DFT results

CoPdSe2 (R-3m, No. 166) (-2.4% isotropic strain within the (0001) plane) was studied in DFT (PBEsol), where its DOS within ~0.2 eV of E_F equals 0.796 states/eV per atom, its mean Fermi speed equals 2.659 10⁵ m/s, its strain-induced change in total energy equals 6.924 meV/atom and its half-trace of the in-plane stress tensor (compression negative) equals -2.849 GPa.
Within DFT-LDA, a 2D sheet of S2Te2VW (in the WMoS2Te2 lattice) is found to have a DOS within ~0.2 eV of E_F of 0.672 states/eV per atom and a maximum local spin moment of 0.004 μ_B.